{"formula": "atomic N adsorbed on TiN(111), with a full layer of O in the places of the next N", "case": "1.08 adsorbates per nm²", "xc": "rev-vdW-DF2", "remark": "an idealized termination; a bond of the surface opens", "length of the shortest adsorbate-to-surface N-Ti bond [Å]": 1.98}
{"formula": "Ti(0001) with adsorbed NO and no other surface species or termination layer", "case": "intact molecule, surface coverage 0.84 nm^-2", "xc": "rev-vdW-DF2", "remark": "the program warned about an electronic state; at best metastable, as a reacted form is lower in r2SCAN+rVV10", "length of the shortest adsorbate-to-surface N-Ti bond [Å]": 1.93}
{"formula": "SiMe2(NMe2)2 adsorbed on bare C54-TiSi2(001)", "case": "intact molecule, surface coverage 0.64 nm^-2", "xc": "r2SCAN+rVV10", "remark": "the thin slab distorts; the surface is metastable, as it has a lower form", "length of the shortest adsorbate-to-surface N-Ti bond [Å]": 2.47, "largest change in Si–N bond distance upon adsorption [Å]": 0.101, "largest change in C–N bond distance upon adsorption [Å]": 0.046, "largest change in C–H bond distance upon adsorption [Å]": 0.016}